Q: What does r²SCAN give for NaAg2 in Fd-3m ((001)-plane biaxial strain: +1.5%)?
A: The density of states within about 0.2 eV of the Fermi energy is 0.272 states/eV per atom, the direction-averaged Drude plasma frequency is 6.160 eV, the ħω_p,ab is 6.159 eV, the intraband plasma frequency ωp (E ∥ c) is 6.161 eV, the ρ0λ averaged over transport directions is 13.51 10⁻¹⁶ Ω m² and the ρλ perpendicular to the c-axis is 13.40 10⁻¹⁶ Ω m².

Task: estimate the rSCAN result for TiAl3 in P4/mmm (in the CoAl3 lattice).
Answer: density of states within about 0.2 eV of the Fermi energy 0.659 states/eV per atom

Q: What does DFT-LDA give for NbNi3 in I4/mmm (in the NbGa3 lattice)?
A: The density of states within about 0.2 eV of the Fermi energy is 0.622 states/eV per atom, the average vF is 3.204 10⁵ m/s and the maximum atom-resolved spin moment is 0.000 Bohr magnetons.

Task: estimate the PW91 result for TiZrC2 in I41/amd.
Answer: density of states within about 0.2 eV of the Fermi energy 0.148 states/eV per atom

Task: estimate the DFT-LDA result for NbSiAs in P4/nmm (-3.6% biaxial strain parallel to (001), zero out-of-plane strain).
Answer: density of states within about 0.2 eV of the Fermi energy 0.176 states/eV per atom

Q: What does r²SCAN give for Ni3SnIn2 in P-6m2?
A: The density of states within about 0.2 eV of the Fermi energy is 0.494 states/eV per atom, the direction-averaged Drude plasma frequency is 4.868 eV, the ħω_p,ab is 3.042 eV, the intraband plasma frequency ωp (E ∥ c) is 7.251 eV, the ρ0λ averaged over transport directions is 13.12 10⁻¹⁶ Ω m² and the ρλ perpendicular to the c-axis is 22.32 10⁻¹⁶ Ω m².

Q: What does optB86b-vdW give for A15 V3Sn in Pm-3n?
A: The density of states within about 0.2 eV of the Fermi energy is 1.461 states/eV per atom.

Q: What does GGA-PBE give for CsCl-type RuGa (in the RuAl lattice)?
A: The density of states within about 0.2 eV of the Fermi energy is 0.909 states/eV per atom, the average vF is 4.724 10⁵ m/s, the shear modulus (VRH average) is 100.8 GPa, the Young's modulus (Voigt–Reuss–Hill average) is 263.3 GPa, the elastic stiffness constant C11 is 328.0 GPa and the elastic stiffness constant C12 is 175.9 GPa.

Q: What does GGA-PBEsol give for TiTaMo2 in P4mm?
A: The density of states within about 0.2 eV of the Fermi energy is 1.009 states/eV per atom, the average vF is 4.527 10⁵ m/s, the shear modulus (VRH average) is 79.46 GPa, the Young's modulus (Voigt–Reuss–Hill average) is 211.0 GPa, the elastic stiffness constant C11 is 348.0 GPa and the elastic stiffness constant C12 is 152.2 GPa.

Q: What does MS2 give for C15 CaIr2?
A: The density of states within about 0.2 eV of the Fermi energy is 0.936 states/eV per atom.

Task: estimate the BLYP result for LaNi2B2C in I4/mmm.
Answer: density of states within about 0.2 eV of the Fermi energy 0.397 states/eV per atom

Q: What does r²SCAN give for ZrVC2 in P4/mmm?
A: The density of states within about 0.2 eV of the Fermi energy is 0.467 states/eV per atom, the average vF is 4.194 10⁵ m/s, the shear modulus (VRH average) is 181.5 GPa, the Young's modulus (Voigt–Reuss–Hill average) is 438.8 GPa, the elastic stiffness constant C11 is 485.5 GPa and the elastic stiffness constant C12 is 144.5 GPa.

Q: What does GGA-PBEsol give for tetragonal TiH2?
A: The density of states within about 0.2 eV of the Fermi energy is 0.381 states/eV per atom, the shear modulus (VRH average) is 25.81 GPa, the Young's modulus (Voigt–Reuss–Hill average) is 73.24 GPa, the elastic stiffness constant C11 is 235.7 GPa, the elastic stiffness constant C12 is 110.9 GPa and the elastic stiffness constant C13 is 126.6 GPa.

Task: estimate the GGA-PBE result for hexagonal close-packed Lu (at 1.5 gigapascals).
Answer: density of states within about 0.2 eV of the Fermi energy 1.652 states/eV per atom and average vF 3.154 10⁵ m/s

Task: estimate the GGA-PBE result for NiAs-type PdTe (at 3 gigapascals).
Answer: density of states within about 0.2 eV of the Fermi energy 0.482 states/eV per atom and average vF 5.910 10⁵ m/s

Task: estimate the GGA-PBEsol result for MoGe in P-6m2.
Answer: density of states within about 0.2 eV of the Fermi energy 0.377 states/eV per atom, average vF 4.141 10⁵ m/s, direction-averaged Drude plasma frequency 3.477 eV, ħω_p,ab 3.037 eV, intraband plasma frequency ωp (E ∥ c) 4.221 eV and ρ0λ averaged over transport directions 19.02 10⁻¹⁶ Ω m²